Ca2Cu2SbP (P-6m2, no. 187) by r2SCAN -> plasma frequency 0.78 eV, rms electron group velocity at EF 2.66 ×10⁵ m/s, ρ·λ 267 ×10⁻¹⁶ Ω m², plasma frequency along the direction where it is lowest 0.49 eV, plasma frequency along the direction where it is highest 0.90 eV, ρ × λ (best axis) 232 ×10⁻¹⁶ Ω m²
La4Co3Al16 (P4/mmm, no. 123) by r2SCAN -> plasma frequency 2.44 eV, rms electron group velocity at EF 4.46 ×10⁵ m/s, ρ·λ 39.3 ×10⁻¹⁶ Ω m², plasma frequency along the direction where it is lowest 1.22 eV, plasma frequency along the direction where it is highest 2.87 eV, ρ × λ (best axis) 29.1 ×10⁻¹⁶ Ω m²
La2Ni4AuP3 (P-4m2) by r2SCAN -> plasma frequency 3.32 eV, rms electron group velocity at EF 3.65 ×10⁵ m/s, ρ·λ 18.0 ×10⁻¹⁶ Ω m², plasma frequency along the direction where it is lowest 1.83 eV, plasma frequency along the direction where it is highest 3.85 eV, ρ × λ (best axis) 13.7 ×10⁻¹⁶ Ω m²
Ti3AlO (Pm-3m, no. 221) by r2SCAN -> plasma frequency 3.38 eV, rms electron group velocity at EF 2.50 ×10⁵ m/s, ρ·λ 11.6 ×10⁻¹⁶ Ω m², transport spin polarization 4 %
PdVS2 (R3m, no. 160) by r2SCAN -> plasma frequency 2.53 eV, rms electron group velocity at EF 2.72 ×10⁵ m/s, ρ·λ 22.2 ×10⁻¹⁶ Ω m², plasma frequency along the direction where it is lowest 2.49 eV, plasma frequency along the direction where it is highest 2.60 eV, ρ × λ (best axis) 21.4 ×10⁻¹⁶ Ω m²
MgMn2Pd3 (P2/m, no. 10) by r2SCAN -> plasma frequency 2.88 eV, rms electron group velocity at EF 5.15 ×10⁵ m/s, ρ·λ 33.3 ×10⁻¹⁶ Ω m², plasma frequency along the direction where it is lowest 2.68 eV, plasma frequency along the direction where it is highest 3.18 eV, ρ × λ (best axis) 26.5 ×10⁻¹⁶ Ω m²
KNp2S4 (P2/m, no. 10) by r2SCAN+rVV10 -> plasma frequency 0.86 eV, rms electron group velocity at EF 2.04 ×10⁵ m/s, ρ·λ 145 ×10⁻¹⁶ Ω m², plasma frequency along the direction where it is lowest 0.05 eV, plasma frequency along the direction where it is highest 1.32 eV, ρ × λ (best axis) 69.1 ×10⁻¹⁶ Ω m²
Zr3Fe4Ge2Si2 (Immm, no. 71) by r2SCAN -> plasma frequency 1.84 eV, rms electron group velocity at EF 1.98 ×10⁵ m/s, ρ·λ 30.4 ×10⁻¹⁶ Ω m², plasma frequency along the direction where it is lowest 1.62 eV, plasma frequency along the direction where it is highest 1.96 eV, ρ × λ (best axis) 27.2 ×10⁻¹⁶ Ω m²
LaRuIrSi2 (I-4m2, no. 119) by r2SCAN -> plasma frequency 4.26 eV, rms electron group velocity at EF 5.13 ×10⁵ m/s, ρ·λ 15.6 ×10⁻¹⁶ Ω m², plasma frequency along the direction where it is lowest 3.37 eV, plasma frequency along the direction where it is highest 5.62 eV, ρ × λ (best axis) 9.34 ×10⁻¹⁶ Ω m²
Y3Ga2Sn3 (Cmcm, no. 63) by r2SCAN -> plasma frequency 3.31 eV, rms electron group velocity at EF 5.90 ×10⁵ m/s, ρ·λ 27.1 ×10⁻¹⁶ Ω m², plasma frequency along the direction where it is lowest 3.17 eV, plasma frequency along the direction where it is highest 3.43 eV, ρ × λ (best axis) 25.8 ×10⁻¹⁶ Ω m²
Y2PtAu (P21/m) by r2SCAN -> plasma frequency 3.93 eV, rms electron group velocity at EF 4.89 ×10⁵ m/s, ρ·λ 16.9 ×10⁻¹⁶ Ω m², plasma frequency along the direction where it is lowest 3.20 eV, plasma frequency along the direction where it is highest 4.43 eV, ρ × λ (best axis) 13.8 ×10⁻¹⁶ Ω m²
BaAgAu2 (R-3m) by r2SCAN -> plasma frequency 4.14 eV, rms electron group velocity at EF 8.99 ×10⁵ m/s, ρ·λ 26.9 ×10⁻¹⁶ Ω m², plasma frequency along the direction where it is lowest 2.30 eV, plasma frequency along the direction where it is highest 4.80 eV, ρ × λ (best axis) 20.9 ×10⁻¹⁶ Ω m²